First-principles data

r2SCAN gives trigonal BaAgInF₆ (space group P312) a gap slope with pressure of -22.0 meV/GPa, a calculated gap slope with log volume of 1.05 eV, a calculated least direct gap slope with log volume of 0.87 eV and a hydrostatic bulk modulus of 47.7 GPa.